LuSi (Cmcm), randomly distributed substitutional Si on Lu sites, concentration 12% on the lutetium sublattice, 6.2 per 100 sites overall | GGA-PBEsol (remark: many defects may have changed form on relaxing) | shortest distance from Lu to the nearest Lu 3.34 Å | shortest distance from Lu to the nearest Si 2.69 Å | shortest distance from Si to the nearest Si 2.23 Å